First-principles data

According to PET-MAD-S 1.6 (machine-learned potential), the (110) surface of rock-salt PbSe [Fm-3m] (11.0 Å film) has a surface energy of 0.5 J/m2.

When Al2O3 (phase not stated) is measured, the mean surface energy is 0.905 J/m² (polycrystal). According to DFT (LDA), the Rh2O3(II)-type aluminum oxide(100) surface (10.6 Å film) (remark: doubtful: it includes the strain energy of another functional's geometry) has a surface energy of 1.7 J/m2.

According to DFT-r2SCAN, the (11-20) surface of W2Ag [P-3m1] (6.9 Å film) has a vacuum work function of 4.9 eV.

According to DFT-r2SCAN, a (001) film of TiSi2 (about 11 Å thick, with Zr for the outermost Ti) has a vacuum work function of 3.2 eV.